First-principles data

With PBE0-D3(BJ)//ωB97X-D3(BJ), we obtain for the reactant complex of the gas-phase protolysis AlCl3 + CH3C(O)OH → Al(CH3C(O)O)Cl2 + HCl (singlet) (remark: not checked against measurements) a 298 K enthalpy referenced to the isolated reactants of -152.5 kJ mol⁻¹.
Calculations on the product complex of the gas-phase reaction Mo(N(CH3)2)4 + C6H5OH → Mo(OC6H5)(N(CH3)2)3 + HN(CH3)2 (singlet; second reactant: a molecular model of a phenolic hydroxyl; surface modeled: an oxidised carbon mask, or a resist) with ωB97M-V//ωB97X-D3(BJ) (remark: not checked against measurements) yield a 298 K enthalpy referenced to the isolated reactants of -76.9 kJ mol⁻¹.
Calculations on the product complex of the gas-phase protolysis NbCp(CO)4 + N2H4 → Nb(NH2NH)(CO)4 + CpH (total electron spin 0) with r²SCAN-D4//ωB97X-D3(BJ) (remark: not checked against measurements) yield a 298 K enthalpy referenced to the isolated reactants of 100.0 kJ mol⁻¹.
Calculations on the product complex of the gas-phase ligand exchange Pt(CH3)2(cod) + SiCl4 → Pt(CH3)(cod)Cl + SiCl3CH3 (singlet; cod: 1,5-cyclooctadiene) with PW6B95-D3(BJ)//ωB97X-D3(BJ) (remark: not checked against measurements) yield a 298 K enthalpy referenced to the isolated reactants of -87.1 kJ mol⁻¹.
With ωB97M-V//ωB97X-D3(BJ), we obtain for the complex between the products Pt(NH₂)₄F₂ and HF of the gas-phase Pt(NH₂)₃F₃ + NH₃ protolysis (total electron spin 0) (remark: not checked against measurements; spin-contaminated) a 298 K enthalpy referenced to the isolated reactants of -66.8 kJ mol⁻¹.
With PBE0-D3(BJ)//ωB97X-D3(BJ) (ωB97X-V for some structures), we obtain for the product complex of the gas-phase protolysis WH3F3 + H2 → WH4F2 + HF (singlet) (remark: not checked against measurements) a 298 K enthalpy referenced to the isolated reactants of 93.9 kJ mol⁻¹.
With r²SCAN-D4//ωB97X-D3(BJ), we obtain for the entrance-channel complex of the gas-phase ScCl₃ + GeH₄ → ScHCl₂ + GeH₃Cl exchange reaction (total electron spin 0) (remark: not checked against measurements) a 298 K enthalpy referenced to the isolated reactants of -40.3 kJ mol⁻¹.
Calculations on the reactant complex of the gas-phase protolysis MgCp2 + N2H4 → Mg(NH2NH)Cp + CpH (singlet) with r²SCAN-D4//ωB97X-D3(BJ) (remark: not checked against measurements) yield a 298 K enthalpy referenced to the isolated reactants of -41.2 kJ mol⁻¹.
Calculations on the product-side complex on the gas-phase ligand-exchange pathway from WH₂F₄ + SiH₄ to WH₃F₃ + SiH₃F (total electron spin 0) with PBE0-D3(BJ)//ωB97X-D3(BJ) (remark: not checked against measurements) yield a 298 K enthalpy referenced to the isolated reactants of -68.8 kJ mol⁻¹.
With PBE0-D3(BJ)//ωB97X-D3(BJ), we obtain for the product complex of the gas-phase ligand exchange Nb((CH3)3CN)(N(CH3)2)3 + AlH(CH3)2 → NbH((CH3)3CN)(N(CH3)2)2 + Al(N(CH3)2)(CH3)2 (total electron spin 0) (remark: not checked against measurements) a 298 K enthalpy referenced to the isolated reactants of -184.5 kJ mol⁻¹.
With PBE0-D3(BJ)//ωB97X-D3(BJ) (ωB97X-V for some structures), we obtain for the product-side complex on the gas-phase ligand-exchange pathway from MoO(CH₃)₃Cl + Al(CH₃)₃ to MoO(CH₃)₄ + Al(CH₃)₂Cl (total electron spin 0) (remark: not checked against measurements) a 298 K enthalpy referenced to the isolated reactants of -113.9 kJ mol⁻¹.
Calculations on the reactant complex of the gas-phase protolysis Sc(Me-amd)3 + N2H4 → Sc(Me-amd)2(NH2NH) + HMe-amd (singlet; HMe-amd: N,N'-dimethylacetamidine, Me-amd: N,N'-dimethylacetamidinate) with ωB97M-V//ωB97X-D3(BJ) (remark: not checked against measurements) yield a 298 K enthalpy referenced to the isolated reactants of -61.0 kJ mol⁻¹.
Calculations on an intermediate of the gas-phase ligand exchange Ni(Me-amd)2 + SiH2Cl2 → Ni(Me-amd)Cl + SiH2ClN(C(CH3)(NCH3))(CH3) (singlet, with both the old and the new bonds; Me-amd: N,N'-dimethylacetamidinate) with r²SCAN-D4//ωB97X-D3(BJ) (remark: not checked against measurements; spin-contaminated) yield a 298 K enthalpy referenced to the isolated reactants of -61.4 kJ mol⁻¹.
With PBE0-D3(BJ)//ωB97X-D3(BJ), we obtain for an intermediate of the gas-phase oxygen transfer Ru(CO)3 + N2O → RuO(CO)3 + N2 (singlet, in which the incoming O or N is bound to a CO's carbon, off the path) (remark: not checked against measurements) a 298 K enthalpy referenced to the isolated reactants of -342.3 kJ mol⁻¹.
Calculations on the entrance-channel complex of the gas-phase ZrH₃Cl + SiH₄ → ZrH₄ + SiH₃Cl exchange reaction (total electron spin 0) with PBE0-D3(BJ)//ωB97X-D3(BJ) (remark: not checked against measurements) yield a 298 K enthalpy referenced to the isolated reactants of -43.3 kJ mol⁻¹.
With PBE0-D3(BJ)//ωB97X-D3(BJ), we obtain for the reactant-side complex (gas-phase protolysis, InFI₂ + HI → InI₃ + HF) (total electron spin 0) (remark: not checked against measurements) a 298 K enthalpy referenced to the isolated reactants of -34.2 kJ mol⁻¹.
With PW6B95-D3(BJ)//ωB97X-D3(BJ), we obtain for the product complex of the gas-phase ligand exchange Ru(CH2CHCH2)2(cod) + SiH2Cl2 → Ru(CH2CHCH2)(cod)Cl + SiH2ClCH2CHCH2 (singlet; cod: 1,5-cyclooctadiene) (remark: not checked against measurements) a 298 K enthalpy referenced to the isolated reactants of 7.4 kJ mol⁻¹.
Calculations on the reactant complex of the gas-phase abstraction Al(CH3CH(CH3)O)(CH3)2 + F → Al(CH3C(CH3)O)(CH3)2 + HF (doublet) with PW6B95-D3(BJ)//ωB97X-D3(BJ) (remark: not checked against measurements) yield a 298 K enthalpy referenced to the isolated reactants of -348.1 kJ mol⁻¹.
With r²SCAN-D4//ωB97X-D3(BJ), we obtain for the product complex of the gas-phase abstraction Ni(tmeda)Cl2 + O → Ni(CH3N(CH2)CH2CH2N(CH3)CH3)Cl2 + OH (triplet; tmeda: tetramethylethylenediamine) (remark: not checked against measurements; spin-contaminated) a 298 K enthalpy referenced to the isolated reactants of -209.2 kJ mol⁻¹.
With ωB97M-V//ωB97X-D3(BJ), we obtain for the reactant complex of the gas-phase ligand exchange Ti(N(CH3)2)3Cp + Al(CH3)3 → Ti(N(CH3)2)2(CH3)Cp + Al(N(CH3)2)(CH3)2 (total electron spin 0) (remark: not checked against measurements) a 298 K enthalpy referenced to the isolated reactants of -93.7 kJ mol⁻¹.
Calculations on the reactant-side complex (gas-phase protolysis, Ti(CH₃)Cl₃ + N₂H₄ → Ti(NH₂NH)(CH₃)Cl₂ + HCl) (total electron spin 0) with r²SCAN-D4//ωB97X-D3(BJ) (remark: not checked against measurements) yield a 298 K enthalpy referenced to the isolated reactants of -72.0 kJ mol⁻¹.
Calculations on the reactant complex of the gas-phase reaction MoH2Cp2 + Si(OCH3)(OSiH3)3 → MoH(CH3O)Cp2 + SiH(OSiH3)3 (singlet; second reactant: a molecular model of a methoxy group; surface modeled: silica) with r²SCAN-D4//ωB97X-D3(BJ) (remark: not checked against measurements) yield a 298 K enthalpy referenced to the isolated reactants of -27.0 kJ mol⁻¹.
Calculations on the reactant complex of the gas-phase ligand exchange Ru(CH3)Cp(CO)2 + AlCl3 → Ru(CH3)Cl(CO)2 + AlCpCl2 (total electron spin 0) with PW6B95-D3(BJ)//ωB97X-D3(BJ) (remark: not checked against measurements) yield a 298 K enthalpy referenced to the isolated reactants of -67.5 kJ mol⁻¹.
With r²SCAN-D4//ωB97X-D3(BJ), we obtain for the RhCl(CO)···HBr precursor complex on the gas-phase oxidative-addition pathway to RhHBrCl(CO) (triplet state) (remark: not checked against measurements) a 298 K enthalpy referenced to the isolated reactants of -54.6 kJ mol⁻¹.